DFT results

compound, case, functional, remark, adsorption energy (negative if bound) [eV]
MoOCl4 on a-SiO2 with 2.1 OSiMe3 and 2.1 OH per nm², "coverage 0.69 × 10¹⁴ cm⁻², molecular state", rev-vdW-DF2//r2SCAN+rVV10, "not checked against measurements; one small patch, and a learned potential made the glass; the surface is metastable, as it has a lower form", -0.54